Computed values

[a collision-limit estimate on r2SCAN-D4//PBE0-D3(BJ)] gas-phase reaction Si(SiH3)Cl3 → Si(SiH3)Cl2 + Cl (remark: not checked against measurements): log10 of an upper bound on the high-pressure rate constant in s⁻¹ (200 °C) = -30.5, log10 of an upper bound on the high-pressure rate constant in s⁻¹ (300 °C) = -22.1, log10 of an upper bound on the high-pressure rate constant in s⁻¹ (400 °C) = -16.2
[a collision-limit estimate on r2SCAN-D4//PBE0-D3(BJ)] gas-phase reaction ZnH(NiPr2) → ZnH + NiPr2 (remark: not checked against measurements): log10 of an upper bound on the high-pressure rate constant in s⁻¹ (200 °C) = -13.0, log10 of an upper bound on the high-pressure rate constant in s⁻¹ (300 °C) = -7.6, log10 of an upper bound on the high-pressure rate constant in s⁻¹ (400 °C) = -3.8
[a collision-limit estimate on CCSD(T)//PBE0-D3(BJ)] gas-phase reaction GaH2(NHtBu) → GaH2 + NHtBu (remark: not checked against measurements): log10 of an upper bound on the high-pressure rate constant in s⁻¹ (200 °C) = -22.3, log10 of an upper bound on the high-pressure rate constant in s⁻¹ (300 °C) = -15.1, log10 of an upper bound on the high-pressure rate constant in s⁻¹ (400 °C) = -10.0
[a collision-limit estimate on r2SCAN-D4//PBE0-D3(BJ)] the gas-phase reaction InH3(NH2Me) → InH3 + MeNH2 (remark: not checked against measurements): log10 of an upper bound on the high-pressure rate constant in s⁻¹ (200 °C) = 7.2, log10 of an upper bound on the high-pressure rate constant in s⁻¹ (300 °C) = 8.8, log10 of an upper bound on the high-pressure rate constant in s⁻¹ (400 °C) = 10.0
[a collision-limit estimate on CCSD(T)//PBE0-D3(BJ)] the gas-phase reaction CuCl(N2) → CuCl + N2 (remark: not checked against measurements): log10 of an upper bound on the high-pressure rate constant in s⁻¹ (200 °C) = 4.2, log10 of an upper bound on the high-pressure rate constant in s⁻¹ (300 °C) = 6.4, log10 of an upper bound on the high-pressure rate constant in s⁻¹ (400 °C) = 8.0
[a collision-limit estimate on ωB97M-V//PBE0-D3(BJ)] gas-phase reaction GaCl(NH2)2 → GaCl(NH2) + NH2 (remark: not checked against measurements): log10 of an upper bound on the high-pressure rate constant in s⁻¹ (200 °C) = -22.2, log10 of an upper bound on the high-pressure rate constant in s⁻¹ (300 °C) = -15.1, log10 of an upper bound on the high-pressure rate constant in s⁻¹ (400 °C) = -10.2
[a collision-limit estimate on ωB97M-V//PBE0-D3(BJ)] gas-phase reaction SnH2(NHMe2) → SnH2 + HNMe2 (remark: not checked against measurements): log10 of an upper bound on the high-pressure rate constant in s⁻¹ (200 °C) = 6.2, log10 of an upper bound on the high-pressure rate constant in s⁻¹ (300 °C) = 8.2, log10 of an upper bound on the high-pressure rate constant in s⁻¹ (400 °C) = 9.5
[a collision-limit estimate on CCSD(T)//PBE0-D3(BJ)] gas-phase reaction AlH2(OSiMe3) → AlH2 + OSiMe3 (remark: not checked against measurements): log10 of an upper bound on the high-pressure rate constant in s⁻¹ (200 °C) = -45.2, log10 of an upper bound on the high-pressure rate constant in s⁻¹ (300 °C) = -34.2, log10 of an upper bound on the high-pressure rate constant in s⁻¹ (400 °C) = -26.4
[a collision-limit estimate on ωB97M-V//PBE0-D3(BJ)] the gas-phase reaction Hf(nPr)(OMe)3 → Hf(OMe)3 + nPr (remark: not checked against measurements): log10 of an upper bound on the high-pressure rate constant in s⁻¹ (200 °C) = -12.3, log10 of an upper bound on the high-pressure rate constant in s⁻¹ (300 °C) = -6.4, log10 of an upper bound on the high-pressure rate constant in s⁻¹ (400 °C) = -2.2
[a collision-limit estimate on ωB97M-V//PBE0-D3(BJ)] the gas-phase reaction MgCp(NEtMe) → MgCp + NEtMe (remark: not checked against measurements): log10 of an upper bound on the high-pressure rate constant in s⁻¹ (200 °C) = -14.3, log10 of an upper bound on the high-pressure rate constant in s⁻¹ (300 °C) = -8.6, log10 of an upper bound on the high-pressure rate constant in s⁻¹ (400 °C) = -4.6
[a collision-limit estimate on r2SCAN-D4//PBE0-D3(BJ)] gas-phase reaction AsH2Ph → AsH2 + Ph (remark: not checked against measurements): log10 of an upper bound on the high-pressure rate constant in s⁻¹ (200 °C) = -12.7, log10 of an upper bound on the high-pressure rate constant in s⁻¹ (300 °C) = -7.3, log10 of an upper bound on the high-pressure rate constant in s⁻¹ (400 °C) = -3.5
[a collision-limit estimate on PBE0-D3(BJ)] gas-phase reaction SrF2 → SrF + F (remark: not checked against measurements): log10 of an upper bound on the high-pressure rate constant in s⁻¹ (200 °C) = -45.3, log10 of an upper bound on the high-pressure rate constant in s⁻¹ (300 °C) = -34.7, log10 of an upper bound on the high-pressure rate constant in s⁻¹ (400 °C) = -27.1
[a collision-limit estimate on ωB97M-V//PBE0-D3(BJ)] gas-phase reaction Nb(NH2)5 → Nb(NH2)4 + NH2 (remark: not checked against measurements): log10 of an upper bound on the high-pressure rate constant in s⁻¹ (200 °C) = -10.8, log10 of an upper bound on the high-pressure rate constant in s⁻¹ (300 °C) = -5.7, log10 of an upper bound on the high-pressure rate constant in s⁻¹ (400 °C) = -2.2
[a collision-limit estimate on CCSD(T)//PBE0-D3(BJ)] gas-phase reaction GaCl2(NEt2) → GaCl(NEt2) + Cl (remark: not checked against measurements): log10 of an upper bound on the high-pressure rate constant in s⁻¹ (200 °C) = -29.3, log10 of an upper bound on the high-pressure rate constant in s⁻¹ (300 °C) = -21.1, log10 of an upper bound on the high-pressure rate constant in s⁻¹ (400 °C) = -15.4
[a collision-limit estimate on CCSD(T)//PBE0-D3(BJ)] gas-phase reaction GaMeF2 → GaMeF + F (remark: not checked against measurements): log10 of an upper bound on the high-pressure rate constant in s⁻¹ (200 °C) = -42.2, log10 of an upper bound on the high-pressure rate constant in s⁻¹ (300 °C) = -31.9, log10 of an upper bound on the high-pressure rate constant in s⁻¹ (400 °C) = -24.6
[a collision-limit estimate on r2SCAN-D4//PBE0-D3(BJ)] gas-phase reaction VO(NEtMe)3 → VO(NEtMe)2 + NEtMe (remark: not checked against measurements): log10 of an upper bound on the high-pressure rate constant in s⁻¹ (200 °C) = -10.2, log10 of an upper bound on the high-pressure rate constant in s⁻¹ (300 °C) = -4.7, log10 of an upper bound on the high-pressure rate constant in s⁻¹ (400 °C) = -0.9
[a collision-limit estimate on r2SCAN-D4//PBE0-D3(BJ)] the gas-phase reaction Pt(CO)3(SMe2) → Pt(CO)2(SMe2) + CO (remark: not checked against measurements): log10 of an upper bound on the high-pressure rate constant in s⁻¹ (200 °C) = 8.6, log10 of an upper bound on the high-pressure rate constant in s⁻¹ (300 °C) = 10.1, log10 of an upper bound on the high-pressure rate constant in s⁻¹ (400 °C) = 11.2
[a collision-limit estimate on CCSD(T)//PBE0-D3(BJ)] gas-phase reaction BMe2(iBu) → BMe2 + iBu (remark: not checked against measurements): log10 of an upper bound on the high-pressure rate constant in s⁻¹ (200 °C) = -26.1, log10 of an upper bound on the high-pressure rate constant in s⁻¹ (300 °C) = -18.0, log10 of an upper bound on the high-pressure rate constant in s⁻¹ (400 °C) = -12.3
[a collision-limit estimate on PBE0-D3(BJ)] gas-phase reaction [GaMe2F]2 → 2 GaMe2F (remark: not checked against measurements): log10 of an upper bound on the high-pressure rate constant in s⁻¹ (200 °C) = 2.8, log10 of an upper bound on the high-pressure rate constant in s⁻¹ (300 °C) = 5.7, log10 of an upper bound on the high-pressure rate constant in s⁻¹ (400 °C) = 7.8
[a collision-limit estimate on r2SCAN-D4//PBE0-D3(BJ)] the gas-phase reaction Hf(NMe2)3(OPh) → Hf(NMe2)3 + OPh (remark: not checked against measurements): log10 of an upper bound on the high-pressure rate constant in s⁻¹ (200 °C) = -28.0, log10 of an upper bound on the high-pressure rate constant in s⁻¹ (300 °C) = -19.7, log10 of an upper bound on the high-pressure rate constant in s⁻¹ (400 °C) = -13.9
[a collision-limit estimate on PBE0-D3(BJ)] the gas-phase reaction Ba(triaz)2 → Ba(triaz) + triaz, triaz: 1,3-diisopropyltriazenido (remark: not checked against measurements): log10 of an upper bound on the high-pressure rate constant in s⁻¹ (200 °C) = -19.2, log10 of an upper bound on the high-pressure rate constant in s⁻¹ (300 °C) = -12.0, log10 of an upper bound on the high-pressure rate constant in s⁻¹ (400 °C) = -7.0
[a collision-limit estimate on ωB97M(2)//PBE0-D3(BJ)] gas-phase reaction Ru(C2H4)(CO)4 → Ru(C2H4)(CO)3 + CO (remark: not checked against measurements): log10 of an upper bound on the high-pressure rate constant in s⁻¹ (200 °C) = 1.8, log10 of an upper bound on the high-pressure rate constant in s⁻¹ (300 °C) = 4.7, log10 of an upper bound on the high-pressure rate constant in s⁻¹ (400 °C) = 6.7
[a collision-limit estimate on CCSD(T)//PBE0-D3(BJ)] the gas-phase reaction WOCl4(thf) → WOCl4 + THF, thf: tetrahydrofuran (remark: not checked against measurements): log10 of an upper bound on the high-pressure rate constant in s⁻¹ (200 °C) = 9.0, log10 of an upper bound on the high-pressure rate constant in s⁻¹ (300 °C) = 10.7, log10 of an upper bound on the high-pressure rate constant in s⁻¹ (400 °C) = 11.9
[a collision-limit estimate on ωB97M(2)//PBE0-D3(BJ)] gas-phase reaction SiH2Cl2 → SiH2Cl + Cl (remark: not checked against measurements): log10 of an upper bound on the high-pressure rate constant in s⁻¹ (200 °C) = -33.9, log10 of an upper bound on the high-pressure rate constant in s⁻¹ (300 °C) = -25.0, log10 of an upper bound on the high-pressure rate constant in s⁻¹ (400 °C) = -18.7
[a collision-limit estimate on ωB97M(2)//PBE0-D3(BJ)] the gas-phase reaction Hf(CH2tBu)(NMe2)3 → Hf(NMe2)3 + CH2tBu (remark: not checked against measurements): log10 of an upper bound on the high-pressure rate constant in s⁻¹ (200 °C) = -15.6, log10 of an upper bound on the high-pressure rate constant in s⁻¹ (300 °C) = -9.3, log10 of an upper bound on the high-pressure rate constant in s⁻¹ (400 °C) = -4.9
[a collision-limit estimate on ωB97M-V//PBE0-D3(BJ)] gas-phase reaction Mg(CF3)2 → Mg(CF3) + CF3 (remark: not checked against measurements): log10 of an upper bound on the high-pressure rate constant in s⁻¹ (200 °C) = -12.1, log10 of an upper bound on the high-pressure rate constant in s⁻¹ (300 °C) = -6.7, log10 of an upper bound on the high-pressure rate constant in s⁻¹ (400 °C) = -3.0
[a collision-limit estimate on PBE0-D3(BJ)] gas-phase reaction SnCl2(NH2)2 → SnCl(NH2)2 + Cl (remark: not checked against measurements): log10 of an upper bound on the high-pressure rate constant in s⁻¹ (200 °C) = -22.6, log10 of an upper bound on the high-pressure rate constant in s⁻¹ (300 °C) = -15.6, log10 of an upper bound on the high-pressure rate constant in s⁻¹ (400 °C) = -10.8
[a collision-limit estimate on PBE0-D3(BJ)] gas-phase reaction TaCl3(OiPr)2 → TaCl3(OiPr) + OiPr (remark: not checked against measurements): log10 of an upper bound on the high-pressure rate constant in s⁻¹ (200 °C) = -23.5, log10 of an upper bound on the high-pressure rate constant in s⁻¹ (300 °C) = -15.8, log10 of an upper bound on the high-pressure rate constant in s⁻¹ (400 °C) = -10.4
[a collision-limit estimate on ωB97M(2)//PBE0-D3(BJ)] gas-phase reaction InMe(OH)2 → InMe(OH) + OH (remark: not checked against measurements): log10 of an upper bound on the high-pressure rate constant in s⁻¹ (200 °C) = -23.0, log10 of an upper bound on the high-pressure rate constant in s⁻¹ (300 °C) = -15.9, log10 of an upper bound on the high-pressure rate constant in s⁻¹ (400 °C) = -10.9
[a collision-limit estimate on ωB97M(2)//PBE0-D3(BJ)] gas-phase reaction Lu(OMe)3 → Lu(OMe)2 + OMe (remark: not checked against measurements): log10 of an upper bound on the high-pressure rate constant in s⁻¹ (200 °C) = -30.2, log10 of an upper bound on the high-pressure rate constant in s⁻¹ (300 °C) = -21.8, log10 of an upper bound on the high-pressure rate constant in s⁻¹ (400 °C) = -15.9
[a collision-limit estimate on ωB97M(2)//PBE0-D3(BJ)] gas-phase reaction LaMeCl2 → LaCl2 + Me (remark: not checked against measurements): log10 of an upper bound on the high-pressure rate constant in s⁻¹ (200 °C) = -13.2, log10 of an upper bound on the high-pressure rate constant in s⁻¹ (300 °C) = -7.9, log10 of an upper bound on the high-pressure rate constant in s⁻¹ (400 °C) = -4.2
[a collision-limit estimate on PBE0-D3(BJ)] gas-phase reaction AlMe2(OMe) → AlMe2 + OMe (remark: not checked against measurements): log10 of an upper bound on the high-pressure rate constant in s⁻¹ (200 °C) = -32.3, log10 of an upper bound on the high-pressure rate constant in s⁻¹ (300 °C) = -23.5, log10 of an upper bound on the high-pressure rate constant in s⁻¹ (400 °C) = -17.3